Simulation summary

Crystal & Case & Functional & Remark & Log10 of the rate constant of crossing the barrier in s⁻¹ (from the adsorbed state, 100 °C) & Log10 of the rate constant of crossing the barrier in s⁻¹ (from the adsorbed state, 200 °C) & Log10 of the rate constant of crossing the barrier in s⁻¹ (from the adsorbed state, 300 °C) & Log10 of the rate constant of crossing the barrier in s⁻¹ (from the adsorbed state, 400 °C) \\
\hline
OH-terminated α-cristobalite SiO2(101) with 4.9 OH nm⁻² as single silanols & reaction B-O-H* + Sn(NMe2)4 → B-O-Sn(NMe2)3* + HNMe2 (next cycle's ligand exchange; following O-H* + BCl3 → O-BCl2* + HCl and then O-BCl2* + H2O → O-BCl(OH)* + HCl and then O-BCl(OH)* + H2O → O-B(OH)2* + HCl; the grafted B is bonded to one O of the surface), calculated in a cell of 1.63 square nanometers & transition-state theory on HSE06-D3(BJ)//r²SCAN+rVV10 with a ωB97M-V cluster correction & r2SCAN+rVV10 missed its lab check on barriers; a lower path may exist; the products lie above the transition state & 6.1 & 7.4 & 8.2 & 8.8 \\